Simulation summary

| Crystal | Symmetry | System | Theory | Remark | Result | measured |
|---|---|---|---|---|---|---|
| CdZnIn4O8 | F-43m | at 20 GPa | r2SCAN | - | lattice constant a 8.780 Å; density 7.507 g/cm³; mean distance to the nearest neighbour 2.048 Å; mean distance from the In site to its 6 nearest neighbours 2.126 Å | - |
| In1 O3 Sc1 | C2/m | - | PBEsol | - | mean distance from the Sc site to its 6 nearest neighbours 2.133 Å | - |
| YScO3 | R-3c | - | r2SCAN | - | density 4.822 g/cm³; mean distance to the nearest neighbour 2.106 Å; lattice constant a 5.647 Å; lattice constant c 13.61 Å; shortest distance from Sc to another atom 2.086 Å | YScO3 (perovskite, Pnma): density = 4.931 g/cm³ (from unit-cell volume) |
| Ge1 O8 Si1 Sn2 | Cmm2 | -4.5% uniaxial deformation along [001] | rigid-ion Morse (force field) | - | energy relative to the unstrained cell 31.92 meV/atom; uniaxial stress, positive in tension -22.63 GPa | - |
| Ga1 In1 N4 Sc2 | P3m1 | - | r2SCAN | without LO-TO splitting | top optical phonon 673 cm-1 | - |
| InGaAl2P4 | Pm | - | GFN1-xTB (tight binding) | - | volume 22.7 Å³/atom | - |
| Mg3Cd2O5 | Immm | +1% biaxial strain in the (001) plane | PBEsol | - | lattice constant a 3.119 Å; lattice constant b 4.481 Å; lattice constant c 15.75 Å; density 5.700 g/cm³; mean distance to the nearest neighbour 2.150 Å; shortest distance from Cd to its first shell of neighbours 2.248 Å | - |
| S4 Sn1 Zr1 | - | 2D form, constrained to the ZrSnSe4 lattice | PBEsol | - | ionization energy 6.67 eV | - |
| CsCl-type CoSi | Pm-3m | - | LDA | - | net moment 0.22 μB/atom | - |
| Au1 O2 | P42/mnm | - | LDA | - | volume 11.7 Å³/atom | - |
| In2 S1 | Pn-3m | - | PBEsol | - | volume 41.4 Å³/atom | - |
| rock-salt InN | - | constrained to the ScN lattice | LDA | - | shear modulus (Hill average) 157.9 GPa; Young's modulus (Hill average) 410.2 GPa; elastic constant C11 582.2 GPa; elastic constant C12 219.4 GPa; elastic constant C44 143.9 GPa | - |